{"formula": "NaSr2Fe2N3", "sg": "C2/c", "case": "-4.5% uniaxial strain along [100]", "xc": "PBEsol", "atomic volume [Å³ per atom]": 15}